Calculated properties

[optB86b-vdW] Bi4Po2S (space group R-3m): mean atomic volume = 34 Å3/atom
[r²SCANh] Pb4Sn2NbAsO13 (space group C2): mean atomic volume = 14 Å3/atom
[r2SCAN] antiperovskite Y3AlC: formation energy per atom = -0.5 eV/atom
[r²SCAN+rVV10] YB (space group Cmcm): formation energy per atom = -0.5 eV/atom
[PBEsol] KMgPO4 (magnesium potassium phosphate) (space group P63): G-modulus = 20 GPa, Young's modulus = 51 GPa
[r2SCAN] Mg4V6N12Te (space group I-43m), (310) facet (remark: may be polar): γ_surf = 1.5 J/m²
[r2SCAN] Ag2MgGeTe4 (space group I-42m), temperature: 300: highest principal lattice thermal conductivity (LTC) at 300 K from an r2SCAN phonon BTE calculation = 1.25 W/(m·K), isotropic average of the lattice thermal conductivity tensor at 300 K without isotopic disorder (phonon Boltzmann equation, r2SCAN meta-GGA) = 1.14 W/(m·K), four-phonon scattering fraction for heat-carrying modes at 300 K from the Boltzmann transport equation with r2SCAN = 25.7 %, Λ50 at 300 K (phonon BTE, r2SCAN) = 26.0 nm, a-axis lattice thermal conductivity at 300 K (r2SCAN, phonon BTE) = 1.25 W/(m·K), BTE-calculated b-direction phonon thermal conductivity κph at 300 K in r2SCAN = 1.25 W/(m·K)
[r2SCAN] KBa3Hf2Nb2O12 (space group P-4m2): total magnetic moment per atom = 0.0 Bohr magnetons per atom
[r2SCAN] HgBeTe2 (space group I-42d): G-modulus = 25 GPa, Young's modulus = 64 GPa
[HSE06] Lu3B5O12 (space group Pmna): calculated smallest direct band-gap energy Eg,dir = 7.24 eV, calculated energy gap including spin-orbit interaction = 7.17 eV
[r²SCAN+U] Ni(ClO3)2 (nickel(II) chlorate) (space group Pa-3): mean atomic volume = 14 Å3/atom
[r²SCAN+U] NiPd3O6 (space group Pmc21): total magnetic moment per atom = 0.2 Bohr magnetons per atom
[HSE06] Fe2Si3 (space group P-4c2): calculated smallest direct band-gap energy Eg,dir = 1.17 eV
[r2SCAN] Mg2SiO4 (space group I-42d): calculated band gap = 5.3 eV [expt.: Mg2SiO4 (forsterite, Pnma): optical gap = 7.5 eV (single crystal, onset of absorption, possibly excitonic, band gap may be higher, optical transmission)]
[r2SCAN] ScTiO2(BO3) (space group Cc): total magnetic moment per atom = 0.0 Bohr magnetons per atom
[r²SCAN+U] BiCu4Ti2TaO12 (space group P1): total magnetic moment per atom = 0.0 Bohr magnetons per atom